First-principles data

* CHOH adsorbate on Ir(111) with an existing adlayer of 1.9 C5H4Me per nm², A = 1.61 nm²: rev-vdW-DF2 shortest C-Ir distance (adsorbate C, surface Ir) 1.90 angstrom, C–H bond length in the adsorbate 1.10 angstrom, C–O bond length in the adsorbate 1.32 angstrom, O–H bond length in the adsorbate 1.00 angstrom